DFT results

HSE06 gives SrSO (Imm2) (on the lattice of CaSO) a calculated energy gap of 2.65 eV.
HISS predicts that MnRu₂ (P3̄m1) (remark: not the ground state) has a calculated energy gap of 0.00 eV.
PBEsol gives CrN₅Zr₄ (R3̄m) (+1.2% uniaxial strain parallel to [0001]) a unit-cell parameter a of 3.172 angstrom, a length of lattice vector c of 38.38 angstrom, a density of 7.253 g/cc, a mean nearest-neighbour distance of 2.217 angstrom, a min. N–1NN distance of 2.115 angstrom and a longest N bond length in the first coordination shell of 2.286 angstrom.
r2SCAN+rVV10 predicts that CrPdSe₄ (P2/m) (FM) has a N(E) within ~0.4 eV of E_F of 0.395 states/eV per atom, a spin polarization around the Fermi energy of 24.88 % and a maximum site-projected spin moment of 2.933 Bohr magnetons.
GLLB-SC predicts that ordered Cs₀.₂₅Rb₀.₂₅K₀.₅SrBi (I4mm) (-0.8% biaxial strain parallel to (001)) has a calculated energy gap of 2.17 eV.
r2SCAN gives CoTi₈Zn₃ (P4/mmm) (applied [110]–[001] shear of +1.5%) a calculated energy gap of 0.00 eV.
PBEsol gives Hf5Zn3 (P4/mmm) (-3% biaxial strain in the (001) plane, other dimensions held) (remark: doubtful: the k-mesh, or the interpolation on it, may be too coarse) a N(E) within ~0.2 eV of E_F of 0.629 states/eV per atom.
HSE06 gives BGaIn₂NP₃ (P1) (+1% biaxial strain parallel to (010)) a calculated energy gap of 0.78 eV.